Calculated properties

In5GaN3As3 (P3m1) | LDA | density of states within about 0.4 eV of the Fermi level 0.311 states/eV per atom